[WC] Pd1 Si2 Zr6 (P-62m, #189): density of states N(E) averaged over approximately EF ± 0.2 eV = 1.038 states/eV per atom
[MACE-MPA-0 (machine-learned potential)] Fe1 Nb5 (Cmmm, #65): mean atomic volume = 17.1 Å³ per atom
[DFT-PBEsol] HfTi2SiC4 (P3m1): Debye temperature derived from elastic moduli = 448.1 K
[DFT-PBEsol] O7 Sb2 Te2 (C2/m, #12): computed energy gap = 2.29 eV
[DFT-r2SCAN] Zr2TiAg (P4/mmm): elastic stiffness coefficient c13 = 94.61 GPa, elastic stiffness coefficient c33 = 142.9 GPa, elastic stiffness coefficient c44 = 67.09 GPa, Poisson's ratio from the Hill-averaged bulk and shear moduli = 0.316, longitudinal wave speed cL in a polycrystal = 4.877 km s⁻¹, transverse elastic wave velocity in the polycrystal = 2.531 km s⁻¹
[DFT-r2SCAN] Al2 In1 Ir2 Ni1 Ti3 (Amm2, #38): formation energy = -0.76 eV/atom
[SevenNet-l3i5 (machine-learned potential)] Cu1 In3 S2 Sb2 (P-4m2, #115): mean atomic volume = 28.5 Å³ per atom
[DFT-r2SCAN] Co4 Ga1 Sn3 (Pmmm, #47): density of states N(E) averaged over approximately EF ± 0.4 eV = 0.259 states/eV per atom, near-EF spin polarization = 7.83 %, highest phonon frequency at q = 0 for the cell used in the calculation = 243.6 cm^-1, largest atomic spin magnetic moment = 0.983 μ_B